Calculated properties

| Formula | Symmetry | System | Theory | Result |
|---|---|---|---|---|
| lanthanum copper germanide LaCu2Ge2 | I4/mmm | silicon dopant on a germanium site (Si_Ge), dopant: Si, 10% | DFT-r2SCAN | cell parameter a 4.216 Å; lattice parameter c 10.11 Å; average bond length at the dopant site (5 nearest neighbors) 2.397 Å; change in average atomic volume -0.621 % |
| TiZr3SSe7 | P3m1 | As substituting for Se (site 5 of 7), 1 in 21 | PBE+D3(BJ) | cell parameter a 3.660 Å; lattice parameter c 23.59 Å; average bond length at the dopant site (3 nearest neighbors) 2.672 Å; change in average atomic volume -0.963 % |
| orthorhombic PtSi | Pnma | Ge substituting for Si, 25% Ge | DFT-PBEsol | cell parameter a 5.629 Å; length of lattice vector b 3.619 Å; lattice parameter c 5.977 Å; average bond length at the dopant site (8 nearest neighbors) 2.654 Å; change in average atomic volume 2.233 % |
| MgHf2N3I | P4/mmm | - | DFT-r2SCAN | cell parameter a 3.167 Å; lattice parameter c 10.47 Å |